formula; space group; case; theory; remark; result; experiment
Co; P63/mmc; (30-32) surface, unreconstructed, terrace ending in a close pair of planes, vicinal to (10-11), lowest-energy edge termination in PBEsol, whose least coordinated atom is Co with 8 neighbours; RPBE on rescaled PBEsol geometries; not checked against measurements; surface energy 2.15 J/m2; Co (Fm-3m): mean surface energy 2.282 J/m² (high temperature, near melting point)
free-standing (100) slab of tetragonal (P42/nmc) Hf₀.₅Zr₀.₅O₂ with 8 cation layers; -; indexed on a 3.6 × 3.6 × 5.2 Å cell, Hf and Zr in alternate planes, with 1 HF taken up on each face per 37 Å² cell; r2SCAN on r2SCAN+rVV10 geometries; "not checked against measurements; it may have no barrier to the lower form; only metastable"; "surface energy (mean of both faces, relative to the crystal and free HF at 0 K) 0.43 J/m2; energy relative to the bulk monoclinic (P21/c) phase and free HF at 0 K 238.6 meV per cation"; -